Mo2N6TaW3 [P3m1], biaxially strained by -0.8% in the (0001) plane | r²SCAN | strain normal to the (0001) plane: 0.559 %
InGaZnO4 [R3m], +2% biaxial strain in the (0001) plane | PBE | strain normal to the (0001) plane: -1.909 %
ordered In0.5Al0.5P0.5Sb0.5 [R3m], biaxially strained by -1% in the (0001) plane | r²SCAN | strain normal to the (0001) plane: 0.536 %
CdHgZn2Se4 [P3m1], +3% biaxial strain in the (0001) plane | PBEsol | strain normal to the (0001) plane: -2.186 %
AlInGa2O6 [P-3m1], -1% biaxial strain in the (0001) plane | PBEsol | strain normal to the (0001) plane: 0.799 %
ordered Sc0.6In0.2Al0.2N [R3m], biaxially strained by +1.2% in the (0001) plane | LDA | strain normal to the (0001) plane: -0.605 %
Si5Sn [P3m1], biaxially strained by -1.2% in the (0001) plane | r²SCAN | strain normal to the (0001) plane: 0.499 %
CsTiBr3 [P63/mmc], +3% biaxial strain in the (0001) plane | PBEsol | strain normal to the (0001) plane: -1.255 %
ordered W0.5Mo0.5Te2 [P-3m1], biaxially strained by -1% in the (0001) plane | rev-vdW-DF2 | strain normal to the (0001) plane: 0.500 %
ordered In0.125Ga0.875Se [P3m1], biaxially strained by -1.5% in the (0001) plane | PBE+D3(BJ) | strain normal to the (0001) plane: 0.953 %
ZrWMo2N4 [P-3m1], +2.4% biaxial strain in the (0001) plane | PBE | strain normal to the (0001) plane: -1.256 %
Bi2FeO6Ru [R3], biaxially strained by -0.8% in the (0001) plane | PBE | strain normal to the (0001) plane: 1.242 %
C4Mo3Ta3 [P3m1], biaxially strained by -0.8% in the (0001) plane | PBE | strain normal to the (0001) plane: 0.626 %
Hf3S4Se2 [P-3m1], biaxially strained by +1% in the (0001) plane | PBE+D3(BJ) | strain normal to the (0001) plane: -0.401 %
moissanite-6H (CSi), biaxially strained by -1% in the (0001) plane | PBEsol | strain normal to the (0001) plane: 0.216 %
LaBiAl2O6 [R32], +1.5% biaxial strain in the (0001) plane | PBE | strain normal to the (0001) plane: -0.706 %
Li2O6WZr [R3], biaxially strained by -1% in the (0001) plane | PBEsol | strain normal to the (0001) plane: 0.658 %
LiPF6 [R-3], +1% biaxial strain in the (0001) plane | PBE | strain normal to the (0001) plane: -0.450 %
InGaO3 [R-3], +1.6% biaxial strain in the (0001) plane | PBEsol | strain normal to the (0001) plane: -1.371 %
Au2In3Sb [R3m], biaxially strained by -0.75% in the (0001) plane | PBEsol | strain normal to the (0001) plane: 1.123 %
Al5InSb6 [P31m], -2% biaxial strain in the (0001) plane | LDA | strain normal to the (0001) plane: 1.059 %
N8Si3Zr3 [R3], biaxially strained by -4.5% in the (0001) plane | PBEsol | strain normal to the (0001) plane: 2.846 %
TiMoCo6 [P-6m2], -2.4% biaxial strain in the (0001) plane | r²SCAN | strain normal to the (0001) plane: 1.346 %
Ge2Si [P3m1], biaxially strained by +1.5% in the (0001) plane | PBEsol | strain normal to the (0001) plane: -0.586 %